DFT results

Task: estimate the rev-vdW-DF2 result for the reaction Ni(CH2CHCH2)2(g) → Ni(s) + CH3CHCH2(g) + CH2CCH2(g) (remark: this method missed its lab check, putting depositions too far uphill).
Answer: electronic reaction energy ΔE_r 0.23 eV, Gibbs free energy change at 200 °C for gaseous reactants and products each at 1 bar -0.68 eV, Gibbs free energy change at 300 °C for gaseous reactants and products each at 1 bar -0.86 eV and Gibbs free energy change at 400 °C for gaseous reactants and products each at 1 bar -1.04 eV

Q: What does LAK on r2SCAN geometries give for a Zn atom (bonded to 4 O and 1 H; to 4 O without the defect; 1.80 Å from the defect) at interstitial H (charge -1; as H on metal; nearest metals In at 1.8 Å, Zn at 1.8 Å, In at 3.0 Å, Zn at 3.1 Å and Zn at 3.2 Å) in a-In–Ga–Zn–O with cation ratio In:Ga:Zn = 2:1:2 (remark: such values missed their lab check; a learned potential made the glass; usually not the lowest form at this charge)?
A: The ⁶⁷Zn quadrupole coupling constant (C_Q) is -15.1 MHz.